Calculated properties

Calculations on the (112̄0) surface of KHS (potassium hydrogen sulfide) (space group R3m) (thickness t = 9.8 Å) with DFT (LDA) (remark: doubtful: it includes the strain energy of another functional's geometry) yield a surface energy σ of 0.27 J/m2.